Simulation summary

ordered VSe₀.₅S₀.₅ in #26 was studied in MS-B86bl (remark: doubtful: it includes the strain energy of another functional's geometry), where its energy of mixing from VS and VSe in the Pnma structure equals 28.81 meV/atom.

Within vdW-DF-C09, V4SeS3 in Pm (remark: doubtful: it includes the strain energy of another functional's geometry) is found to have an energy of mixing from VS and VSe in the Pnma structure of 20.98 meV/atom.